| crystal | space group | method | highest Γ-point phonon frequency including LO–TO splitting [cm-1] | dielectric factor 1/ε∞ − 1/ε0 in the Fröhlich coupling |
|---|---|---|---|---|
| KNa2CaFe2P3O12 | C2/c | r2SCAN+U, with HSE06's ε∞ | 1175 | 0.266 |